α-cristobalite SiO$_{2}$(101) with a single-silanol density of 4.9 nm⁻², reaction O-La(C5H5)2* + H2O → O-La(C5H5)(OH)* + CpH (co-reactant's ligand exchange; following O-H* + LaCp3 → O-La(C5H5)2* + CpH; the grafted La is bonded to two O and two OH of the surface), periodic cell with a 1.63 nm² cross section | transition-state theory on RPBE//r²SCAN+rVV10 (remark: r2SCAN+rVV10 missed its lab check on barriers; a lower path may exist) | common logarithm of the reaction rate in s⁻¹ per open site under 1 Torr of reactant gas at 100 °C -2.2 | common logarithm of the reaction rate in s⁻¹ per open site under 1 Torr of reactant gas at 200 °C -1.1 | common logarithm of the reaction rate in s⁻¹ per open site under 1 Torr of reactant gas at 300 °C -0.3 | common logarithm of the reaction rate in s⁻¹ per open site under 1 Torr of reactant gas at 400 °C 0.2 | log10 surface reaction rate constant (s⁻¹, from the adsorbed state, 100 °C) 4.5 | log10 surface reaction rate constant (s⁻¹, from the adsorbed state, 200 °C) 6.5